Relaxed structures from a DFT study of these cases:
- C on O's site with added H near the interface of amorphous HfO2 on amorphous InGaZn4O7
- C on O's site near the interface of amorphous HfO2 on amorphous InGaZn4O7

They can include metastable forms and reference structures, such as a clean host or a free molecule. Learned potentials proposed many of the starting structures, and made any amorphous part.

A periodic cell (CGa11Hf40In11O156Zn44, charge -2), relaxed in r2SCAN:
263
Lattice="11 0 0 0 11 0 0 0 26.5684" pbc="T T T"
O 4.385 8.567 0.151
O 10.948 7.076 0.549
O 2.941 6.437 0.693
In 1.485 2.462 0.851
O 6.774 8.922 0.929
O 9.724 9.457 0.869
Zn 7.36 7.061 1.121
Zn 0.165 10.739 1.067
O 6.189 5.503 1.319
Zn 5.924 1.738 1.423
O 1.275 4.423 1.481
Zn 2.882 8.324 1.507
O 1.877 9.922 1.482
O 5.18 10.931 1.526
In 8.001 10.459 1.604
O 10.879 1.527 2.026
Zn 4.456 5.992 1.99
Zn 3.34 0.017 2.165
Zn 10.181 7.9 2.184
O 7.832 1.397 2.318
O 2.656 1.824 2.471
O 5.424 3.196 2.552
Zn 5.56 9.092 2.551
O 8.927 4.084 2.672
Zn 6.947 4.318 2.705
Ga 9.327 2.322 2.794
O 8.451 7.214 2.754
O 4.255 7.759 2.9
Zn 1.502 5.144 3.215
O 3.483 5.372 3.6
O 0.157 6.5 3.624
O 7.065 9.93 3.592
Zn 1.018 1.813 3.714
In 3.781 3.182 3.747
O 10.296 9.168 3.898
O 4.015 10.56 4.012
In 9.067 5.699 4.107
Zn 5.811 0.23 4.393
O 1.758 3.492 4.428
O 10.017 1.86 4.523
O 7.121 4.859 4.608
O 2.226 8.342 4.557
Zn 8.259 8.763 4.566
Ga 3.618 6.97 4.673
Ga 0.442 7.945 4.749
Zn 10.205 10.924 4.76
O 5.077 2.052 5.028
O 1.3 0.279 5.092
Ga 2.77 10.012 5.183
Zn 6.45 3.333 5.526
O 8.335 7.187 5.638
O 5.104 7.361 5.692
O 10.115 4.955 5.825
Zn 1.123 4.691 5.901
Zn 9.625 3.07 6.131
Zn 6.571 6.114 6.092
O 8.919 10.313 6.088
O 2.475 6.075 6.204
O 6.034 10.844 6.375
Ga 1.22 1.38 6.628
O 0.149 7.925 6.559
O 7.846 2.372 6.662
Zn 4.721 1.329 6.783
O 5.372 4.455 6.843
Zn 5.35 8.97 6.755
Ga 7.737 0.481 6.912
O 0.551 3.047 6.934
O 3.313 9.469 6.892
O 2.884 1.097 7.348
In 9.525 6.573 7.294
Zn 10.312 9.576 7.416
O 0.01 0.425 7.645
Zn 3.808 5.359 7.568
Zn 2.005 7.669 7.578
O 7.699 5.527 7.869
O 6.33 8.403 8.327
O 5.207 2.009 8.549
In 6.5 3.718 8.525
Ga 2.685 10.48 8.47
O 7.707 0.312 8.726
Zn 0.772 3.972 8.734
O 10.779 5.638 8.708
O 9.412 8.413 8.745
O 1.351 9.205 8.749
O 3.426 6.936 8.786
O 2.709 4.18 8.964
Zn 3.34 2.372 9.27
Ga 0.227 1.024 9.395
In 6.854 6.595 9.46
Zn 5.758 0.487 9.588
Zn 4.589 8.317 9.559
O 4.171 10.247 9.63
O 5.404 5.136 9.7
O 2.036 0.824 9.776
O 10.758 2.713 9.793
In 7.766 9.421 9.807
In 10.95 9.047 10.348
O 10.097 10.986 10.35
O 7.321 3.182 10.44
Ga 10.317 5.979 10.434
Zn 8.182 1.422 10.473
In 3.525 5.512 10.552
O 8.468 6.202 10.815
O 6.257 8.11 10.81
O 0.501 7.206 11.094
O 6.903 10.99 11.08
O 3.966 2.125 11.161
O 9.022 8.977 11.52
In 3.308 0.051 11.575
Zn 8.362 4.36 11.613
O 3.774 7.38 11.564
Zn 10.682 2.723 11.748
O 10.395 4.646 11.72
O 1.543 9.892 11.922
Zn 5.647 2.91 11.985
O 2.269 4.814 12.121
Zn 2.064 8.03 12.101
O 9.069 1.699 12.282
Zn 2.602 2.854 12.333
Zn 9.468 10.764 12.251
Ga 5.272 8.078 12.419
Zn 8.346 7.463 12.485
O 4.743 9.829 12.62
O 5.023 4.746 12.664
Zn 6.324 0.004 13.006
O 0.94 1.978 12.977
Zn 0.538 5.563 13.052
O 6.582 7.188 13.37
O 3.333 0.804 13.643
C 6.246 1.894 13.6
O 8.218 4.258 13.569
O 1.454 7.213 13.737
Zn 1.169 10.992 13.716
Ga 8.082 2.35 13.838
Zn 3.479 5.104 13.757
Zn 6.456 5.18 13.816
O 9.59 6.763 13.856
O 10.248 10.085 13.882
O 2.942 3.253 14.312
Zn 10.792 8.237 14.27
O 7.125 9.648 14.316
Zn 4.046 10.172 14.589
O 10.935 4.373 14.679
O 4.467 8.188 14.774
Hf 4.586 2.063 14.874
Hf 1.102 2.763 14.967
O 2.106 9.729 14.98
O 9.232 1.601 15.145
Hf 9.232 5.332 15.284
Hf 8.732 10.404 15.321
Hf 6.506 7.908 15.45
O 2.99 5.751 15.52
Hf 2.534 7.719 15.457
O 7.18 5.939 15.552
O 0.921 0.949 15.661
O 4.694 0.511 16.134
O 5.005 3.728 16.066
O 0.587 7.921 16.146
O 8.458 8.375 16.07
O 8.188 3.844 16.264
O 7.543 0.453 16.597
O 10.21 10.035 16.609
O 1.876 3.304 16.807
Hf 1.261 10.293 16.872
O 9.749 6.05 17.137
O 5.269 6.438 17.058
O 5.886 9.009 17.058
Hf 8.737 2.108 17.165
Hf 3.386 4.651 17.195
Hf 6.555 4.707 17.339
O 2.851 8.727 17.26
Hf 10.02 8.056 17.408
Hf 5.865 10.974 17.717
O 10.259 3.526 18.048
O 1.929 0.68 18.112
Hf 4.445 7.862 18.202
O 10.109 1.043 18.305
O 7.225 2.788 18.308
O 2.964 6.212 18.444
Hf 0.899 2.293 18.502
O 4.891 4.205 18.549
O 0.263 9.379 18.641
O 7.637 5.769 18.75
O 8.713 8.621 18.924
O 4.728 9.804 19.018
O 7.454 0.172 19.078
O 5.081 1.428 19.239
O 2.302 3.761 19.248
Hf 9.53 5.09 19.17
O 0.303 6.82 19.39
Hf 9.353 10.573 19.554
O 5.597 7.357 19.861
Hf 4.175 3.176 20.113
Hf 1.818 5.623 20.151
Hf 7.189 1.929 20.288
Hf 7.629 7.642 20.299
O 8.625 3.585 20.359
Hf 1.027 8.708 20.358
O 0.609 1.955 20.514
O 2.371 10.256 20.565
Hf 4.335 10.911 20.586
O 10.907 4.629 20.743
O 2.696 7.527 20.751
O 8.964 1.074 20.851
O 8.952 6.359 20.941
O 5.891 3.345 21.13
O 10.857 10.29 21.056
O 3.311 1.611 21.206
O 3.572 4.946 21.234
O 8.337 9.463 21.308
O 6.142 0.472 21.461
Hf 9.985 2.7 21.564
Hf 4.672 7.319 21.697
Hf 1.557 0.664 21.834
O 4.686 9.388 21.933
O 10.937 7.932 22.066
O 6.69 7.934 22.175
O 1.38 5.857 22.354
Hf 10.197 5.85 22.479
O 7.872 2.493 22.695
O 5.751 5.825 22.664
Hf 6.589 9.989 22.726
Hf 9.871 9.814 22.848
O 10.823 1.103 22.95
O 1.73 3.196 22.965
Hf 6.539 4.006 22.983
O 1.613 9.678 23.015
O 10.293 3.888 23.206
Hf 2.95 4.618 23.178
O 3.566 7.193 23.398
Hf 1.544 7.663 23.438
O 8.274 5.435 23.454
O 4.623 3.42 23.641
O 8.275 10.835 23.579
O 2.35 0.935 23.789
O 8.829 8.208 23.783
Hf 7.094 7.024 24.108
O 5.725 0.544 24.25
Hf 0.532 2.414 24.489
O 10.963 6.683 24.477
O 6.064 8.843 24.524
Hf 7.755 1.457 24.671
O 10.762 9.636 24.748
Hf 4.059 1.818 24.857
Zn 9.135 4.091 24.903
O 2.464 5.596 24.906
O 7.176 3.529 24.991
Hf 1.828 10.376 25.01
O 9.541 2.045 25.126
O 5.585 6.066 25.274
O 2.14 8.355 25.272
Hf 3.89 7.103 25.508
O 2.394 2.853 25.584
Hf 9.848 8.05 25.642
O 10.98 4.062 25.738
O 3.658 10.965 25.769
O 8.185 6.952 25.913
O 0.813 0.832 26.057
Hf 5.559 10.128 26.085
O 7.285 0.345 26.338
Zn 5.9 4.348 26.287
O 5.101 2.546 26.378
Hf 1.082 5.595 26.422

A periodic cell (CGa11Hf40In11O156Zn44, charge +2), relaxed in r2SCAN:
263
Lattice="11 0 0 0 11 0 0 0 26.5684" pbc="T T T"
O 4.432 8.606 0.059
O 3.002 6.44 0.597
O 10.975 7.123 0.576
In 1.449 2.563 0.85
O 6.795 8.954 0.894
O 9.72 9.489 0.903
Zn 0.105 10.828 1.032
Zn 7.352 7.095 1.11
O 1.908 10.014 1.121
O 6.181 5.546 1.302
Zn 2.874 8.377 1.319
Zn 5.889 1.798 1.446
O 1.313 4.519 1.484
O 5.189 10.971 1.498
In 7.982 10.503 1.602
Zn 4.407 5.952 1.939
O 10.823 1.585 2.016
Zn 3.318 0.067 2.058
Zn 10.149 7.904 2.21
O 7.758 1.44 2.309
O 2.585 1.837 2.461
O 5.303 3.28 2.519
Zn 5.545 9.138 2.462
O 8.853 4.114 2.684
Zn 6.877 4.343 2.696
Ga 9.259 2.354 2.784
O 8.397 7.251 2.798
O 4.212 7.817 2.76
Zn 1.431 5.183 3.253
O 3.416 5.45 3.617
O 7.018 9.941 3.578
Zn 0.946 1.827 3.713
In 3.679 3.213 3.731
O 0.061 6.484 3.68
O 10.251 9.148 3.925
O 3.921 10.557 3.932
In 8.985 5.695 4.134
Zn 5.72 0.213 4.347
O 1.673 3.515 4.439
O 9.912 1.848 4.514
Ga 3.65 7.133 4.463
Zn 8.175 8.681 4.485
O 7.019 4.863 4.614
O 2.158 8.33 4.551
Zn 10.106 10.913 4.72
Ga 0.376 7.917 4.803
O 4.97 2.055 5.007
O 1.226 0.288 5.083
Ga 2.695 10.026 5.136
Zn 6.303 3.353 5.487
O 8.201 7.171 5.697
O 5.005 7.405 5.65
Zn 0.955 4.631 5.94
O 9.962 4.924 5.875
Zn 9.487 3.032 6.101
Zn 6.452 6.141 6.064
O 8.843 10.349 6.089
O 5.949 10.845 6.35
O 2.199 6.011 6.422
Ga 1.114 1.323 6.644
O 0.001 7.906 6.594
Zn 4.589 1.28 6.734
O 7.7 2.393 6.727
Zn 5.311 8.986 6.722
O 3.28 9.544 6.84
Ga 7.636 0.474 6.898
O 0.367 2.95 6.943
O 5.323 4.533 6.898
In 9.413 6.526 7.338
O 2.781 1.138 7.412
Zn 10.116 9.524 7.387
Zn 3.639 5.256 7.464
O 0.053 0.241 7.713
Zn 1.788 7.488 7.698
O 7.637 5.451 8.027
O 6.306 8.311 8.309
In 6.551 3.61 8.417
Ga 2.58 10.399 8.41
O 5.167 2.011 8.474
O 7.663 0.23 8.713
Zn 0.589 3.871 8.721
O 10.69 5.595 8.765
O 9.357 8.37 8.812
O 2.553 4.087 8.914
O 3.434 6.839 8.887
O 1.393 9.029 8.873
Zn 3.249 2.296 9.19
Ga 0.146 0.893 9.44
Zn 4.592 8.306 9.369
Zn 5.714 0.475 9.47
O 4.144 10.211 9.523
In 6.742 6.382 9.628
O 1.955 0.706 9.814
O 10.623 2.577 9.817
In 7.653 9.31 9.784
O 5.326 4.829 10.078
Zn 8.261 1.334 10.417
O 7.349 3.076 10.429
In 10.866 8.972 10.399
In 3.263 5.42 10.452
Ga 10.253 5.9 10.505
O 9.989 10.913 10.451
O 6.024 7.932 10.796
O 6.802 0.014 11.031
O 8.406 6.078 10.962
O 3.989 2.022 11.05
O 0.45 7.132 11.156
Zn 5.537 3.273 11.355
In 3.227 10.901 11.414
O 8.797 8.9 11.577
Zn 8.434 4.176 11.687
O 10.435 4.523 11.749
Zn 10.766 2.581 11.771
O 1.524 9.739 11.931
O 2.273 4.51 12.114
O 3.678 6.728 12.142
Zn 2.065 7.892 12.183
Zn 9.101 10.688 12.339
O 9.062 1.706 12.403
Zn 2.709 2.6 12.401
Ga 5.14 7.798 12.441
O 4.475 9.495 12.45
Zn 8.311 7.349 12.618
Zn 5.879 10.857 12.677
O 1.012 1.727 12.977
Zn 0.581 5.413 13.1
O 5.248 3.815 13.251
O 4.228 0.782 13.416
O 6.482 7.054 13.472
O 8.253 4.187 13.646
Zn 3.498 4.96 13.619
Zn 1.014 10.765 13.663
O 1.38 7.099 13.804
O 10.18 9.977 13.867
Zn 6.513 5.062 13.983
O 9.504 6.706 14.015
O 7.265 10.98 14.007
Ga 8.479 2.385 14.11
O 2.918 2.978 14.383
Zn 10.753 8.111 14.43
Zn 3.967 10.208 14.649
C 7.004 1.239 14.73
O 10.942 4.329 14.693
O 4.474 8.26 14.834
Hf 4.805 2.195 14.856
O 2.103 9.595 14.892
Hf 0.986 2.592 15
O 9.769 1.808 15.425
Hf 9.287 5.271 15.426
O 3.16 5.673 15.397
O 8 8.724 15.443
Hf 8.927 10.401 15.398
Hf 2.536 7.616 15.469
O 1.128 0.742 15.589
Hf 6.274 7.736 15.639
O 7.215 5.894 15.68
O 5.103 3.755 16.119
O 4.625 0.644 16.17
O 7.373 0.851 16.155
O 0.657 7.623 16.234
O 8.171 3.761 16.32
O 10.301 9.699 16.613
O 1.78 3.297 16.768
Hf 1.382 10.314 16.968
Hf 3.358 4.598 17.138
O 5.278 6.571 17.112
O 5.889 9.098 17.115
O 2.857 8.805 17.233
O 9.716 6.007 17.297
Hf 8.826 2.108 17.394
Hf 6.57 4.778 17.417
Hf 5.832 0.068 17.678
Hf 10.452 7.829 17.799
O 2.128 0.73 18.106
O 10.383 0.926 18.133
O 2.909 6.225 18.247
O 10.232 3.427 18.251
Hf 4.357 7.937 18.327
Hf 1.008 2.291 18.497
O 4.891 4.278 18.516
O 7.75 0.527 18.6
O 7.585 3.265 18.647
O 7.533 5.964 18.798
O 8.82 8.703 18.772
O 0.42 9.521 18.774
O 4.676 9.964 18.961
O 5.268 1.533 19.23
O 2.377 3.815 19.157
Hf 9.17 4.854 19.311
O 0.526 7.086 19.393
Hf 9.53 10.593 19.531
O 5.675 7.555 19.845
Hf 4.235 3.243 20.107
Hf 1.886 5.662 20.077
Hf 7.714 7.758 20.208
O 0.823 1.994 20.499
Hf 7.266 2.051 20.472
O 2.957 7.608 20.481
Hf 1.209 8.823 20.498
Hf 4.456 0.004 20.602
O 9.143 1.284 20.647
O 10.958 4.706 20.62
O 2.509 10.354 20.641
O 9.063 6.457 20.804
O 8.6 3.766 20.894
O 5.92 3.493 21.107
O 10.962 10.401 21.094
O 3.568 4.963 21.172
O 8.479 9.57 21.171
O 6.356 0.408 21.3
O 3.47 1.681 21.258
Hf 10.266 2.759 21.558
Hf 4.777 7.461 21.703
Hf 1.693 0.728 21.92
O 4.781 9.506 21.957
O 6.825 8.02 22.123
O 10.989 7.991 22.088
O 1.441 5.962 22.25
Hf 10.222 5.907 22.407
O 5.776 5.93 22.625
O 7.601 2.352 22.698
Hf 6.702 10.035 22.743
O 10.889 1.21 22.908
O 1.759 3.206 22.904
Hf 9.995 9.865 22.891
Hf 6.608 4.109 22.976
O 1.635 9.701 23.043
Hf 2.973 4.653 23.121
O 10.365 3.973 23.192
O 3.583 7.327 23.341
O 8.326 5.522 23.361
Hf 1.545 7.678 23.526
O 8.382 10.9 23.542
O 4.665 3.517 23.628
O 8.883 8.299 23.787
O 2.366 0.97 23.867
Hf 7.172 7.086 24.088
O 5.78 0.535 24.189
Hf 0.585 2.454 24.512
O 10.956 6.703 24.495
O 6.114 8.863 24.48
Hf 7.767 1.512 24.654
O 2.447 5.699 24.791
O 10.818 9.695 24.802
Hf 4.109 1.901 24.851
Zn 9.222 4.152 24.909
O 9.583 2.1 25.047
O 7.293 3.634 24.955
O 5.653 6.09 25.219
Hf 1.896 10.409 25.163
O 2.151 8.363 25.333
Hf 3.97 7.131 25.429
O 2.47 2.934 25.593
Hf 9.87 8.106 25.678
O 3.743 0.058 25.773
O 0.048 4.086 25.76
O 8.219 6.987 25.906
Hf 5.618 10.174 26.034
O 0.825 0.934 26.063
O 7.344 0.345 26.293
O 5.253 2.572 26.316
Zn 5.993 4.401 26.259
Hf 1.126 5.671 26.402

A periodic cell (CGa11Hf40In11O156Zn44, charge +2), relaxed in r2SCAN:
263
Lattice="11 0 0 0 11 0 0 0 26.5684" pbc="T T T"
O 4.433 8.655 0.053
O 2.988 6.49 0.615
O 10.973 7.162 0.578
In 1.482 2.598 0.836
O 6.793 8.997 0.889
O 9.719 9.526 0.927
Zn 0.107 10.865 1.025
Zn 7.336 7.134 1.113
O 1.902 10.042 1.149
O 6.178 5.572 1.317
Zn 2.875 8.413 1.329
O 5.208 0.014 1.495
Zn 5.884 1.847 1.46
O 1.319 4.547 1.474
In 7.978 10.544 1.598
Zn 4.397 5.965 1.934
Zn 3.331 0.101 2.026
O 10.833 1.625 2.008
Zn 10.136 7.928 2.207
O 7.758 1.475 2.307
O 2.605 1.867 2.45
Zn 5.542 9.18 2.453
O 5.326 3.301 2.584
O 8.856 4.141 2.682
Zn 6.884 4.38 2.714
Ga 9.265 2.381 2.773
O 8.387 7.264 2.805
O 4.24 7.829 2.757
Zn 1.434 5.184 3.252
O 3.415 5.457 3.618
O 7.026 9.962 3.582
Zn 0.953 1.83 3.687
O 0.052 6.468 3.681
In 3.683 3.22 3.758
O 10.254 9.141 3.931
O 3.937 10.545 3.894
In 8.986 5.701 4.141
Zn 5.72 0.216 4.358
O 1.67 3.509 4.444
Ga 3.686 7.137 4.445
O 9.901 1.848 4.505
O 2.168 8.303 4.529
Zn 8.158 8.662 4.46
O 7.031 4.851 4.65
Zn 10.088 10.915 4.686
Ga 0.383 7.903 4.79
O 1.232 0.279 5.034
O 4.967 2.029 5.028
Ga 2.698 10.015 5.081
Zn 6.303 3.331 5.488
O 8.204 7.17 5.699
O 5.012 7.364 5.674
Zn 0.923 4.599 5.945
O 9.943 4.894 5.879
Zn 9.462 3.006 6.099
Zn 6.461 6.104 6.117
O 8.843 10.364 6.081
O 5.946 10.816 6.365
O 2.183 5.941 6.46
Ga 1.125 1.3 6.601
O 0.015 7.869 6.58
Zn 5.314 8.957 6.73
Zn 4.614 1.27 6.769
O 7.683 2.368 6.758
O 3.285 9.516 6.778
Ga 7.625 0.452 6.913
O 0.345 2.901 6.945
O 5.292 4.442 6.92
In 9.394 6.492 7.336
Zn 10.105 9.486 7.315
O 2.789 1.118 7.372
Zn 3.625 5.184 7.477
O 0.129 0.154 7.676
Zn 1.813 7.445 7.662
O 7.567 5.441 8.017
O 6.307 8.261 8.328
Ga 2.584 10.372 8.322
In 6.524 3.563 8.455
O 5.15 1.944 8.557
O 7.654 0.185 8.727
Zn 0.581 3.803 8.726
O 10.645 5.505 8.741
O 9.368 8.322 8.743
O 3.472 6.776 8.882
O 1.476 8.961 8.857
O 2.539 4.015 8.973
Zn 3.259 2.239 9.235
Ga 0.154 0.836 9.391
Zn 4.59 8.263 9.393
O 4.157 10.167 9.445
Zn 5.742 0.411 9.549
In 6.669 6.347 9.652
O 1.967 0.674 9.76
O 10.588 2.496 9.81
In 7.676 9.242 9.762
O 5.304 4.748 10.115
In 10.901 8.857 10.291
Zn 8.267 1.26 10.427
O 10.03 10.815 10.383
O 7.311 2.985 10.466
In 3.256 5.406 10.466
Ga 10.232 5.809 10.481
O 8.382 6.01 10.905
O 5.984 7.912 10.85
O 0.482 7.018 11.087
O 6.881 10.893 11.072
O 3.969 1.856 11.189
In 3.2 10.775 11.286
Zn 5.508 3.206 11.444
O 8.903 8.778 11.487
Zn 8.37 4.154 11.673
O 10.386 4.436 11.728
Zn 10.713 2.505 11.771
O 1.486 9.675 11.874
O 2.244 4.524 12.119
O 3.665 6.744 12.147
Zn 2.018 7.834 12.159
Zn 2.611 2.619 12.327
Zn 9.316 10.515 12.256
O 9.05 1.489 12.412
O 4.506 9.61 12.433
Zn 8.274 7.297 12.538
Ga 5.107 7.825 12.562
Zn 6.306 10.578 12.845
O 0.981 1.665 12.959
Zn 0.531 5.377 13.068
O 5.158 3.876 13.264
O 6.532 6.968 13.42
O 8.183 4.022 13.602
Zn 3.48 5.026 13.629
Zn 1.028 10.743 13.654
O 1.371 7.06 13.803
O 5.102 0.743 13.851
O 9.554 6.609 13.852
O 10.197 9.907 13.908
Ga 8.422 2.215 14.038
Zn 6.475 5.02 14.038
O 7.251 9.568 14.227
O 2.886 2.91 14.287
Zn 10.734 8.036 14.359
Zn 4.14 10.142 14.432
O 10.917 4.193 14.614
O 4.565 8.159 14.66
O 2.291 9.679 14.739
Hf 1.055 2.576 15.03
C 6.838 1.59 15.083
Hf 4.703 2.334 15.06
Hf 9.283 5.215 15.322
O 9.568 1.566 15.441
O 3.073 5.714 15.435
Hf 2.604 7.694 15.39
Hf 8.849 10.288 15.38
Hf 6.552 7.873 15.508
O 1.106 0.72 15.58
O 7.297 5.915 15.617
O 7.174 0.696 15.981
O 5.098 4.016 16.116
O 8.518 8.371 16.099
O 0.693 8.023 16.161
O 8.21 3.755 16.277
O 4.5 1.059 16.538
O 10.256 10.012 16.727
O 1.883 3.28 16.763
O 5.883 9.269 16.921
Hf 1.383 10.264 16.931
O 5.457 6.71 17.024
O 9.842 6.015 17.067
O 2.969 8.838 17.122
Hf 3.369 4.724 17.225
Hf 8.882 2.179 17.424
Hf 6.654 4.82 17.423
Hf 10.175 7.988 17.52
Hf 5.793 0.191 17.73
O 2.043 0.675 18.147
O 10.287 3.523 18.149
Hf 4.527 8.034 18.172
O 10.381 1.041 18.297
O 3.007 6.367 18.333
O 7.34 3.073 18.439
O 7.771 0.507 18.478
Hf 1.029 2.3 18.538
O 4.931 4.391 18.552
O 0.438 9.348 18.707
O 7.748 5.982 18.76
O 8.795 8.736 18.879
O 4.762 9.989 19
O 2.376 3.914 19.158
Hf 9.616 5.197 19.221
O 0.217 6.744 19.187
O 5.256 1.593 19.31
Hf 9.465 10.64 19.526
O 5.647 7.52 19.829
Hf 4.236 3.347 20.133
Hf 1.829 5.744 20.122
Hf 7.709 7.733 20.261
Hf 7.241 2.162 20.374
O 0.723 2.082 20.53
O 8.687 3.789 20.487
Hf 1.179 8.94 20.495
Hf 4.448 0.073 20.634
O 9.025 1.246 20.68
O 2.748 7.619 20.689
O 2.484 10.431 20.688
O 0.005 4.719 20.757
O 9.041 6.484 20.952
O 5.936 3.554 21.142
O 10.917 10.465 21.057
O 3.431 1.771 21.229
O 3.552 5.013 21.229
O 8.412 9.602 21.223
O 6.326 0.536 21.36
Hf 10.084 2.815 21.564
Hf 4.75 7.455 21.695
Hf 1.646 0.862 21.93
O 4.803 9.523 21.911
O 0.016 8.024 22.042
O 6.793 8.025 22.134
O 1.427 5.951 22.34
Hf 10.224 5.958 22.517
O 7.844 2.577 22.638
O 5.777 5.959 22.642
Hf 6.74 10.06 22.672
O 10.844 1.211 22.95
O 1.713 3.165 22.888
Hf 10.02 9.924 22.902
Hf 6.576 4.151 23.022
O 1.531 9.771 23.057
O 10.323 3.995 23.218
Hf 2.907 4.622 23.157
O 3.627 7.426 23.381
O 8.305 5.536 23.461
Hf 1.59 7.73 23.476
O 8.378 10.949 23.532
O 4.639 3.539 23.634
O 8.915 8.319 23.771
O 2.405 0.985 23.856
Hf 7.167 7.148 24.109
O 5.775 0.669 24.207
Hf 0.526 2.499 24.523
O 10.983 6.776 24.49
O 6.168 8.963 24.469
Hf 7.779 1.536 24.643
O 2.466 5.736 24.804
O 10.775 9.788 24.849
Hf 4.105 1.928 24.867
Zn 9.163 4.188 24.933
O 7.219 3.612 24.983
O 9.56 2.149 25.125
Hf 1.876 10.453 25.142
O 5.66 6.146 25.239
O 2.138 8.413 25.311
Hf 3.96 7.168 25.445
O 2.421 3.006 25.539
Hf 9.882 8.161 25.681
O 3.732 0.091 25.79
O 0.008 4.161 25.751
O 8.219 7.064 25.921
Hf 5.621 10.227 26.026
O 0.833 0.984 26.069
O 7.35 0.398 26.286
Zn 5.949 4.433 26.278
O 5.138 2.649 26.393
Hf 1.118 5.709 26.396
